Simulation summary

Compound; System; Theory; Remark; Result
amorphous form of InGaZnO₄; O atom (neighbours Ga at 1.93 Å (which has 4 O), Zn at 1.95 Å (5 O), Ga at 1.97 Å (5 O)), defect-free, melt-quenched sample 4, broadened by 1 eV, energy scale aligned to the experimental peak of ZnO; r²SCAN with half a core hole; "such values missed their lab check; a learned potential made the glass"; "oxygen K-edge XAS onset (0.25 Mb cross-section threshold) 531.89 eV; intensity-weighted mean energy of the O K-edge absorption (528–548 eV) 539.12 eV; location of the 1st of 4 maxima in the O K-edge absorption cross-section 534.6 eV; position of the 2nd of 4 oxygen K-edge absorption peaks 538.7 eV; O K-edge XANES peak position (peak 3 of 4) 541.5 eV; O K-edge XAS peak position (4th of 4 peaks) 545.3 eV"
amorphous indium gallium oxide with an atomic In:Ga ratio of 3:1; O atom (neighbours In at 2.03 Å (which has 5 O), In at 2.10 Å (6 O), In at 2.10 Å (6 O)), defect-free, melt-quenched sample 4, broadened by 1 eV, energy scale aligned to the experimental peak of ZnO; LAK with a full core hole on r²SCAN geometries; "such values missed their lab check; a learned potential made the glass"; "oxygen K-edge XAS onset (0.25 Mb cross-section threshold) 531.44 eV; intensity-weighted mean energy of the O K-edge absorption (528–548 eV) 537.95 eV; location of the 1st of 2 maxima in the O K-edge absorption cross-section 533.2 eV; position of the 2nd of 2 oxygen K-edge absorption peaks 537.5 eV"
a-InGaZnO (In:Ga:Zn = 2:1:2); O atom (neighbours Zn at 2.02 Å (which has 4 O), Zn at 2.03 Å (4 O), In at 2.19 Å (6 O), In at 2.19 Å (6 O)), defect-free, melt-quenched sample 2, broadened by 1 eV, energy scale aligned to the experimental peak of ZnO; r²SCAN with a full core hole; "such values missed their lab check; a learned potential made the glass"; "oxygen K-edge XAS onset (0.25 Mb cross-section threshold) 531.87 eV; intensity-weighted mean energy of the O K-edge absorption (528–548 eV) 538.24 eV; location of the 1st of 3 maxima in the O K-edge absorption cross-section 534.0 eV; position of the 2nd of 3 oxygen K-edge absorption peaks 537.8 eV; O K-edge XANES peak position (peak 3 of 3) 541.2 eV"
a-InGaZnO (In:Ga:Zn = 1:3:2); O atom (neighbours Ga at 1.85 Å (which has 4 O), Ga at 1.87 Å (4 O), Zn at 2.02 Å (4 O)), quenched structure 1 without defects, reorganized into a lower-energy form, spectrum broadened by 1 eV, energy scale aligned using the measured ZnO peak; r²SCAN with half a core hole; "such values missed their lab check; a learned potential made the glass"; "oxygen K-edge XAS onset (0.25 Mb cross-section threshold) 532.84 eV; intensity-weighted mean energy of the O K-edge absorption (528–548 eV) 538.84 eV; location of the 1st of 2 maxima in the O K-edge absorption cross-section 535.6 eV; position of the 2nd of 2 oxygen K-edge absorption peaks 543.8 eV"
amorphous indium zinc oxide with an atomic In:Zn ratio of 1:3; hydroxyl's O at interstitial H (charge +1); r²SCAN with a full core hole; "such values missed their lab check; a learned potential made the glass; some sites include a lasting rearrangement of the glass"; "O K-edge XAS onset energy averaged over 15 sites (at a cross section of 0.25 Mb, broadened by 1 eV, aligned to the experimental ZnO peak) 533.42 eV; O K-edge onset (σ = 0.25 Mb, 1 eV broadening, calibrated to expt. ZnO peak, min. of 15 sites) 532.90 eV; O K-edge XANES onset energy (maximum across 15 sites, 0.25 Mb cross-section criterion, 1 eV broadening, energy scale aligned with the measured ZnO peak) 533.90 eV; O K-edge onset std. dev. (1σ, 15 sites) 0.32 eV; average O K-edge XAS onset for the 3 atoms with 1 In and 2 Zn nearest neighbors (σ_abs = 0.25 Mb, 1 eV broadening, calibrated against the measured peak of ZnO) 533.39 eV; O K-edge onset for O bonded to 3 Zn (σ = 0.25 Mb, 1 eV broadening, calibrated to expt. ZnO peak, avg. of 9 sites) 533.58 eV"
amorphous form of Ga₂O₃; hydroxyl's O at interstitial H (charge +1); r²SCAN with a full core hole; "such values missed their lab check; a learned potential made the glass; some sites include a lasting rearrangement of the glass"; "O K-edge XAS onset energy averaged over 16 sites (at a cross section of 0.25 Mb, broadened by 1 eV, aligned to the experimental ZnO peak) 534.17 eV; O K-edge onset (σ = 0.25 Mb, 1 eV broadening, calibrated to expt. ZnO peak, min. of 16 sites) 533.70 eV; O K-edge XANES onset energy (maximum across 16 sites, 0.25 Mb cross-section criterion, 1 eV broadening, energy scale aligned with the measured ZnO peak) 534.59 eV; O K-edge onset std. dev. (1σ, 16 sites) 0.27 eV; centroid of the O K-edge X-ray absorption spectrum between 528 and 548 eV, broadened by 1 eV, aligned to the experimental peak of ZnO and averaged over 16 sites 539.69 eV; min E_centroid across 16 sites for O K-edge XAS (528–548 eV, 1 eV broadening, calibrated on the measured ZnO peak) 539.29 eV"
amorphous In-Zn oxide (In:Zn = 1:1); O atom (neighbours Zn at 2.01 Å (which has 4 O), Zn at 2.05 Å (4 O), In at 2.18 Å (6 O), In at 2.19 Å (6 O)), defect-free, quenched sample 1, 1 eV broadening, energy scale calibrated to ZnO's measured peak; LAK with a full core hole on r²SCAN geometries; "such values missed their lab check; a learned potential made the glass"; "oxygen K-edge XAS onset (0.25 Mb cross-section threshold) 531.65 eV; intensity-weighted mean energy of the O K-edge absorption (528–548 eV) 538.38 eV; location of the 1st of 2 maxima in the O K-edge absorption cross-section 533.1 eV; position of the 2nd of 2 oxygen K-edge absorption peaks 537.1 eV"